PET-OMATPES (a learned potential that was trained on r2SCAN), at its own relaxed structure and not DFT's run on spinel CoCr2O4 finished: formation energy from the elements = -2.1 eV atom⁻¹; vs lab value: formation enthalpy -342.1 kcal/mol, or -2.119 eV/atom (298 K)